DFT results

At the vdW-DF-C09 level, rhombohedral Mg1 O6 Sc2 Si1 (No. 146) shows a m_e* of 2.19 m0.
According to SCAN, hexagonal Cs1 Na1 S1 (No. 187) has a formation energy from the elements of -1.23 eV/atom.
At the DFT (PBEsol) level, AgHg2InSeS3 (Cm) shows a K_0 of 53 GPa.
At the DFT (r2SCAN) level, CsMg4PAs2 (P4/mmm) (-1% biaxial strain in the (100) plane) shows a volume per atom of 25.9 Å³/atom.
According to DFT (r2SCAN), triclinic Cu1 Nb1 O6 V1 (No. 1) has a largest on-site spin moment of 0.640 μB.
At the DFT (r2SCAN) level, tetragonal Ga1 Ru3 (No. 139) shows a formation energy from the elements of 0.00 eV/atom.
According to DFT (r2SCAN), tetragonal Al2 Cu1 Se4 (No. 121) has a mean density of states in a window of roughly ±0.2 eV centred on E_F of 0.574 states/eV per atom, a G_H of 20.75 GPa, an E_Hill of 53.72 GPa, a stiffness matrix element C11 of 61.08 GPa, a stiffness matrix element C12 of 44.62 GPa and a stiffness matrix element C13 of 28.74 GPa.
At the PET-MAD-S 1.6+D3(BJ) (machine-learned potential) level, monoclinic H2 K2 S1 Te1 (No. 8) shows a volume per atom of 24.3 Å³/atom.
At the DFT (PBEsol) level, NbVRuC (P-6m2) shows a theoretical electronic band gap of 0.00 eV.
At the optB88-vdW level, orthorhombic Ge2 Pb3 Si3 (No. 25) shows a mean density of states in a window of roughly ±0.4 eV centred on E_F of 0.213 states/eV per atom, a G_H of 20.12 GPa, an E_Hill of 51.97 GPa, a Γ-point frequency of the computational cell's topmost phonon branch of 327.5 1/cm, a formation energy referenced to the Pmm2 phases of Pb3Ge5 and Pb3Si5 of 30.41 meV/atom and a Poisson's ratio from the Hill-averaged bulk and shear moduli of 0.292.
According to DFT (PBEsol), ZnGaAlSeS2Te (P1) has a Debye temperature from elastic constants of 278.2 K.
At the DFT (PBEsol) level, cubic N1 O3 Sc4 (No. 221) shows a frequency of the lowest Γ-point optical mode (negative values denote imaginary frequencies) of 223.8 1/cm, a λ_e-ph of 0.510 and an electron mean free path λ (300 K) of 6.264 nm.
At the DFT (r2SCAN) level, tetragonal Al4 Cu2 Ni1 (No. 139) shows a volume per atom of 13.8 Å³/atom.
According to DFT (r2SCAN), rhombohedral As3 B1 In4 P2 (No. 160) has a formation energy from the elements of -0.12 eV/atom.
At the hybrid DFT (HSE06) level, Ga2Al5P4As3 (R3m) shows a theoretical E_g (direct) of 2.220 eV and a harmonic average of the effective mass of holes over crystal directions of 0.301 m0.
At the DFT (r2SCAN) level, rhombohedral cadmium selenide (No. 160) (uniaxial [1-100] strain of -3%, laterally clamped) shows a frequency of the lowest Γ-point optical mode (negative values denote imaginary frequencies) of 22.14 1/cm.
At the SevenNet-0+D3(BJ) (machine-learned potential) level, α-krypton difluoride (at 6 GPa) (remark: without LO-TO splitting) shows a highest phonon wavenumber at q = 0 (without LO–TO splitting) of 480 1/cm.
At the DFT (LDA) level, tetragonal I2 Li4 O1 (No. 139) shows a theoretical electronic band gap of 4.17 eV.
At the HISS+SOC level, cubic Ga1 Ge1 La2 (No. 225) shows a volume per atom of 26.7 Å³/atom.
At the DFT (r2SCAN) level, orthorhombic Al1 Ga1 Nb1 Ti1 (No. 47) (biaxial ε_∥ = +2%, (100) plane) shows a theoretical electronic band gap of 0.00 eV.
According to DFT (PBEsol), tetragonal Ag3 Sc1 Sr2 (No. 123) has a K_0 of 46 GPa.
According to rev-vdW-DF2, tetragonal Ag2 Au1 Ba1 Zn1 (No. 107) has a volume per atom of 23.3 Å³/atom.
At the rVV10 level, Hf4S5Te3 (P3m1) shows a frequency of the lowest Γ-point optical mode (negative values denote imaginary frequencies) of 12.19 1/cm.
According to r²SCAN+D3(BJ), rhombohedral C5 P4 (No. 161) has a harmonic average of the effective mass of holes over crystal directions of 1.369 m0.
According to DFT (r2SCAN), orthorhombic tin dioxide (No. 70) (remark: doubtful: two programs disagree under PBEsol) has a theoretical electronic band gap of 2.29 eV. When SnO2 (tetragonal, P42/mnm) is measured, the band gap is 3.54 eV (300 K).
According to DFT (PBEsol), orthorhombic Ag2 As1 S3 (No. 44) has a lattice parameter along the a axis of 4.399 Å, a b lattice parameter of 11.43 Å, a length of lattice vector c of 5.134 Å, a theoretical density of 4.976 g/cc, an average nearest-neighbor distance ⟨d_NN⟩ of 2.343 Å and a minimum first-shell distance around As of 2.235 Å.
At the DFT (PBEsol) level, YAgSn (F-43m) shows a K_0 of 79 GPa.
At the DFT (PBEsol) level, monoclinic Al2 Pd2 Sc1 (No. 12) (with the lattice vectors of Mg2ScPd2) shows a mean density of states in a window of roughly ±0.2 eV centred on E_F of 0.333 states/eV per atom, an intraband plasma frequency ω_p (isotropic average) of 4.143 eV and a ⟨ρλ⟩ (orientational average) of 18.26 10⁻¹⁶ Ω m².
At the vdW-DF-cx level, rhombohedral In1 Sb3 Se2 Te4 (No. 160) (remark: doubtful: it includes the strain energy of another functional's geometry) shows a formation energy from the elements of -0.24 eV/atom.
According to HISS+SOC, rhombohedral Al1 As4 Ga2 In1 (No. 160) has a theoretical E_g (direct) of 1.176 eV.
According to DFT (PBEsol), Ba2SrRuO6 (I4/m) (-1.5% biaxial strain in the (001) plane, other dimensions held) (remark: not the ground state) has a theoretical electronic band gap of 0.00 eV.
At the AM05 level, orthorhombic As1 Be2 Na2 P1 (No. 74) (remark: doubtful: it includes the strain energy of another functional's geometry) shows a formation energy from the elements of -0.38 eV/atom.